Simulation summary

α-cristobalite SiO2(101) surface with 4.9 single silanol groups per nm², band of the symmetric C-H stretch of CH3 bonded to C (3 modes per cell) at the reacting site after the step O-H* + Hf(OEt)4 → O-Hf(OEt)3* + EtOH, lateral cell size 1.6 nm²; rev-vdW-DF2 (remark: the product may have lower forms); ⟨d⟩ of the stretching bonds: 1.103 angstrom